Be1 Cu2 Ge1 S1 Se3 (space group Cm, No. 8) / SOGGA / energy of mixing from BeCu2GeS4 and BeCu2GeSe4 in the I-42m structure: 3.459 meV/atom